Simulation summary

AuAl2 (space group Fm-3m), interstitial P, most stable site, P takes a site of Au and pushes that atom out, P next to 8 Al, host Au displaced off the lattice sites, P taken from PH3 with release of H2
functional: r2SCAN+rVV10 on rescaled r2SCAN geometries
remark: not checked against measurements; the lowest interstitial has a host atom off its site, which may take a high barrier to reach; in the undisturbed crystal it would dissolve less, bind to vacancies more strongly and perhaps move faster
energy of solution ΔE$_{sol}$ (ZPE not included): 1.50 eV
heat of solution with the ZPE correction calculated in r2SCAN: 1.30 eV

4H-SiC (space group P63mc), F on C's site next to vanadium (V, which isn't a vacancy) on Si's site, 4H polytype, charge +3, spin 1/2, on the quasi-cubic site of C and the quasi-cubic site of Si, about C1 symmetry, nucleus: V with 4 C at 1.89 to 2.18 Å and 3 Si at 2.56 to 2.62 Å, part of the defect and with the most spin
functional: PBEsol on HSE06 geometries
remark: transition-metal guests' couplings missed their lab check; the orbital term is left out, and may be large
A$_{iso}$(⁵¹V): -79.1 MHz
dipolar ⁵¹V hyperfine coupling T (A∥ = a$_{iso}$ + 2T): -75.0 MHz

gaseous InCl(OEt), name: chloro(ethoxo)indium
functional: binary-encounter-Bethe (BEB) theory on Hartree-Fock orbitals with an ωB97M-V threshold
remark: this method missed its lab check
peak value of the total electron ionisation cross-section Q$_{ion}$: 13.6 Å²

a-HfO$_{2}$ slab with a surface OH concentration of 6.7 per nm², reaction O-H* + HfCp(NMe2)3 → O-Hf(C5H5)(NMe2)2* + HNMe2 (first ligand exchange), periodic cell with a 1.19 nm² cross section
functional: rev-vdW-DF2//r2SCAN+rVV10
remark: not checked against measurements; includes a rearrangement of the surface; one patch of a glass that a learned potential made
initial-state adsorption energy ΔE$_{ads}$ (negative if energetically favourable): -1.38 eV

CH$_{3}$CHCH$_{3}$* → CH$_{3}$CCH$_{3}$* + H* on the Al-terminated NiAl(100) surface
functional: RPBE//rev-vdW-DF2
energy barrier for the surface reaction from the adsorbed initial state: 1.34 eV

reaction SiH3CH3* → CH3* + SiH3* on Si-terminated MnP-type RhSi(011) (axes b < a < c) precovered with 8.8 CH3 per nm², simulation cell of 1.58 nm² in the surface plane
functional: RPBE//rev-vdW-DF2
remark: the layer has a lower arrangement that the search missed; counts from the reactant's rearranged layer; the top may be too high, as its layer is in a higher form than the reactant's; the search may have missed a lower arrangement of the layer; only an estimate, as no saddle converged; it binds differently on the clean surface
E$_{TS}$(covered) − E$_{TS}$(clean), both relative to the gas phase: 2.29 eV

Hf$_{2}$Si$_{2}$O$_{5}$N$_{2}$ (amorphous), one triplet O2 molecule, at one cell's bottleneck, in a ring of 2 Hf, 4 Si, 2 N and 4 O atoms, centred 1.84 Å from the nearest atom of the undisturbed glass, closest contact O to O 2.32 Å, at the transition state
functional: r2SCAN+rVV10
remark: a learned potential made the glass; the search can miss sites where the gas takes an electron or reacts; for the intact gas, which may also react with the glass
ω$_{harm}$ of the guest (highest mode, fixed host): 1490 1/cm
harmonic wavenumber ν̃ of the 2nd highest guest mode in a rigid glass matrix: 370 1/cm
3rd largest harmonic wavenumber of the guest species with the host immobilized: 340 1/cm
4th highest guest harmonic frequency in the frozen-host approximation: 230 1/cm
5th highest guest harmonic frequency in the frozen-host approximation: 220 1/cm

reaction Rh(EtCp)(chd)* + O* → Rh(cyclo[CH2CHCHCHCHCH])(EtCp)* + OH* on Rh(100), chd: 1,3-cyclohexadiene
functional: rev-vdW-DF2
remark: this method missed its lab check
reaction barrier referenced to the separately adsorbed reactants: 1.55 eV

the reaction CH3CH(CH3)OH* → CH3CH(CH2)OH* + H* on Ir(111) precovered with 2.5 Me-amd per nm², 1.61 nm² cell, Me-amd: N,N'-dimethylacetamidinate
functional: RPBE//rev-vdW-DF2
remark: it binds differently on the clean surface; the clean surface's cell may differ in width
E$_{TS}$(covered) − E$_{TS}$(clean), both relative to the gas phase: 0.72 eV

aqueous cleavage of the In-O bond of In(OH)2(H2O)-OZn(OH)(H2O)2 (a cluster model of an oxide of In, Ga, Zn or Sn, such as IGZO or ITO) by water, hydrolytic cleavage in neat water with 3 additional explicit waters
functional: B3LYP-D4/C-PCM
remark: this method missed its lab check; the metal has fewer neighbors than in many solids, so may react far more easily than its film; the metal may hold too few waters; ωB97M-V's barriers on metals are below measured ones; forms with a further bridge, which can be much lower, were left out
Gibbs free energy increase at 25 °C between the two points that define the ωB97M-V barrier: 43.3 kJ/mol

clean (10$\bar{1}$0)-oriented AlN surface, Hf atom (bonded to 4 N, and to 2 N of the surface) of intact adsorbed Hf(NEtMe)4, adsorbed at an areal density of 0.59/nm²
functional: r2SCAN ΔSCF on r2SCAN+rVV10 geometries
remark: not checked against measurements; partly dissociated, with a bond stretched by over 18%; at best metastable, as a reacted form is lower; less sure for a transition metal in a compound
ΔBE(Hf 4f7/2) vs. Hf bonded to 4 N in Hf(NEtMe)4(g): 1.53 eV
initial-state component of the Hf 4f7/2 CLS relative to Hf bonded to 4 N in gaseous TEMAH: 2.75 eV
final-state (screening) contribution to the Hf 4f7/2 core-level shift relative to Hf bonded to 4 N in gaseous Hf(NEtMe)4: -1.22 eV

Cu substituting for Si at the Σ3 (112)[1$\bar{1}$0] symmetric tilt boundary in fluorite CoSi$_{2}$, solute swapped for a Si atom 1.2 Å from the plane of the boundary, one per 1.04 nm² of boundary area
functional: r²SCAN
remark: not checked against measurements
solute segregation energy, referenced to a substitutional site in bulk CoSi$_{2}$ (negative values favour segregation): -0.59 eV

the reaction CH2CHCHCH2* → CH2CHCHCH* + H* on Al-terminated Ni2Al3(10-11)
functional: harmonic transition-state theory on r2SCAN+rVV10//rev-vdW-DF2
remark: the same calculation in rev-vdW-DF2 missed its lab check on barriers
log10 of the forward rate constant in s⁻¹ at 200 °C: -6.2
log10 of the forward rate constant in s⁻¹ at 300 °C: -2.8
log10 of the forward rate constant in s⁻¹ at 400 °C: -0.4
log10 of the reverse rate constant in s⁻¹ at 300 °C, per site at unit coverages: 0.2
log10 of the reactive sticking probability at 300 °C: 0.0

complex between the products TiH$_{3}$Br and HBr of the gas-phase TiH$_{2}$Br$_{2}$ + H$_{2}$ protolysis, singlet state
functional: ωB97M-V//ωB97X-D3(BJ)
remark: not checked against measurements
298 K enthalpy referenced to the isolated reactants: 161.9 kJ/mol

chd* → cyclo[CH$_{2}$CHCHCHCHCH]* + H* on Ru(0001) with 7.9 CO nm⁻² preadsorbed, 1.02 nm² cell, chd: 1,3-cyclohexadiene
functional: RPBE//rev-vdW-DF2
E$_{TS}$(covered) − E$_{TS}$(clean), both relative to the gas phase: 2.16 eV

amorphous Ga-Zn oxide (Ga:Zn = 1:2), O atom (bonded to 2 Ga and 2 Zn; 3.23 Å from the defect) at interstitial H (charge -1; as a hydroxyl; nearest metals Zn at 2.4 Å, Zn at 2.4 Å, Zn at 2.4 Å, Zn at 2.7 Å and Ga at 2.9 Å)
functional: HSE06 on r2SCAN geometries
remark: such values missed their lab check; a learned potential made the glass; it may ionize in a larger cell; metals trap two of the electrons, and in HSE06 such forms are almost never as stable as charge +1; includes a lasting rearrangement of the glass; the sign means little, as η is near 1
C_Q(¹⁷O): -2.23 MHz